Calculated properties

r2SCAN+U run on HgMnAs4O12 (P-31m) finished: density = 6.27 g/cm³, energy above competing phases = 0 meV/atom